Computed values

Ag1 Ir6 Ni1 (space group P4/mmm, No. 123)
functional: optB88-vdW
magnetic moment per atom: 0.30 μ_B/atom

ordered Hf2Fe2CuRhAl0.5In1.5 (space group Fmm2, No. 42), under biaxial strain of +1% in the (001) plane, other dimensions fixed
functional: HSE12s
density of states N(E) averaged over approximately E_F ± 0.4 eV: 0.258 states/eV per atom
spin polarisation near the Fermi level: 10.82 %

aluminum diboride (AlB2) (space group P6/mmm, No. 191), [11-20]–[1-100] shear strain: +2.4%
functional: rMS-RPBEl
density of states N(E) averaged over approximately E_F ± 0.2 eV: 0.126 states/eV per atom
strain energy: 3.624 meV/atom
shear stress: 5.500 GPa

Sc2Pd6B (space group Fm-3m)
functional: SevenNet-0 (machine-learned potential)
polycrystalline shear modulus in the Voigt-Reuss-Hill approximation: 30.80 GPa
Hill-averaged Young's modulus: 86.51 GPa
elastic stiffness constant C11: 205.1 GPa
elastic stiffness constant C12: 124.3 GPa
elastic stiffness constant C44: 25.65 GPa
Poisson's ratio (Voigt–Reuss–Hill average): 0.405

Cu3 Na3 Ni1 O6 Zn2 (space group P31m, No. 157)
functional: GGA-PBEsol
volume per atom: 11.7 Å³/atom

Ca1 Sn1 Te2 (space group P4/mmm, No. 123)
functional: GGA-PBEsol
elastic stiffness constant C44: 12.64 GPa
Poisson's ratio (Voigt–Reuss–Hill average): 0.264
polycrystalline longitudinal sound velocity: 3.734 km s⁻¹
transverse elastic wave velocity in the polycrystal: 2.114 km s⁻¹
elastic Debye temperature θ_D: 221.8 K

Cs2NaSbClF5 (space group I4mm)
functional: DD-r²SCANH
computed bandgap energy: 6.88 eV

Li2CaPH (space group Cmcm)
functional: GW (G0W0 from HSE06)
computed E_g (direct): 3.013 eV